Calculated properties

Formula; Case; Functional; Remark; Result
Al_5 cluster on the clean m-HfO2(-111) surface; energetically preferred 3D or upright adsorption geometry; r2SCAN+rVV10; -; "minimum Al-Al interatomic distance in the cluster 2.50 Å; minimum distance to surface O atoms 1.79 Å; Hirshfeld-partitioned net spin moment on the supported cluster 0.6 μB; cluster–support adhesion energy, E_adh (gas-phase cluster fixed in the adsorbed geometry as reference, positive for binding) 5.71 eV"
SiO2; O PKA, α-quartz type, 2-fold Si coordination, 180 atoms per supercell, 0 K, knock-on about 3° off [0001], at 68° to the vector to a bonded atom, aimed 1.2 Å wide of the O atom 3.0 Å downrange; r2SCAN molecular dynamics; -; "greatest distance of the primary recoil atom from its original site for an initial kinetic energy of 11.9 eV 1.93 Å; greatest distance of the primary recoil atom from its original site for an initial kinetic energy of 13.1 eV 2.24 Å; greatest distance of the primary recoil atom from its original site for an initial kinetic energy of 14.3 eV 3.46 Å"
clean Ru(0001) surface; "reaction C6H6N* + H2O → aniline + OH* at a full inhibitor layer of aniline (bound by aniline → C6H6N* + ½ H2; 1.9 per nm²), cell footprint 1.57 nm², gas pressure set to 10 Pa"; transition-state theory on r2SCAN+rVV10; "this method missed its lab check on layers' densities and losses; the loss may only thin the layer"; "log10 of the net rate per site in s⁻¹ at 150 °C, ignoring competing reactions -18.5; log10 of the net rate per site in s⁻¹ at 250 °C, ignoring competing reactions -13.4; log10 of the net rate per site in s⁻¹ at 350 °C, ignoring competing reactions -10.1; log10 of the net rate per site in s⁻¹ at 450 °C, ignoring competing reactions -7.6"
added hydrogen atom in amorphous Ti37Al27C36; averaged over supercells, no ZPE correction; PBEsol on rescaled r2SCAN geometries; "not checked against measurements; a learned potential made the glass"; incorporation energy per atom at the most stable site (H2 gas reference) -0.55 eV
amorphous InGaZnO4 of low density (5.53 g/cm³); Zn atom (bonded to 5 O at 1.95 to 2.31 Å), defect-free, quenched sample 2; r2SCAN with semicore states; "such values missed their lab check; a learned potential made the glass"; C_Q(⁶⁷Zn) -22.7 MHz
amorphous indium gallium oxide with an atomic In:Ga ratio of 1:2; "O atom (bonded to 2 In and 1 Ga; 3.18 Å from the defect) at an O vacancy holding one H (charge +1; as H on metal; the missing O was bonded to 4 In; nearest metals In at 2.1 Å, In at 2.2 Å, In at 2.3 Å, Ga at 3.3 Å and In at 3.6 Å)"; LAK on r2SCAN geometries; "such values missed their lab check; a learned potential made the glass"; oxygen-17 quadrupolar coupling C_Q 4.43 MHz
a-In–Ga–Zn–O with cation ratio In:Ga:Zn = 1:3:2; "O atom (of those within 4 Å) whose 1s level changes most at an O vacancy holding one H (charge -1; with two electrons trapped on metals)"; r2SCAN; "such values missed their lab check; a learned potential made the glass; some sites may ionize in a larger cell; some sites aren't minima in HSE06; some sites include a lasting rearrangement of the glass; most sites are probably less stable than at charge +1"; "site-averaged magnitude of C_Q for ¹⁷O (17 sites) 4.09 MHz; smallest magnitude of C_Q = e²qQ/h for ¹⁷O among 17 sites 2.04 MHz; maximum absolute nuclear quadrupole coupling constant C_Q of oxygen-17 among 17 sites 6.31 MHz; 1σ width of the distribution of oxygen-17 quadrupolar coupling (C_Q) magnitudes over 17 sites 1.14 MHz"
an isolated pair of neutral Br and Kr atoms; lowest electronic state found, head-on collision, by centre-of-mass energy; scalar-relativistic PBE0; not checked against measurements; "minimum interatomic separation R_min in a collision at 1 eV 2.377 Å; minimum interatomic separation R_min in a collision at 3 eV 2.108 Å; minimum interatomic separation R_min in a collision at 10 eV 1.779 Å; minimum interatomic separation R_min in a collision at 30 eV 1.458 Å; minimum interatomic separation R_min in a collision at 100 eV 1.136 Å; minimum interatomic separation R_min in a collision at 300 eV 0.859 Å"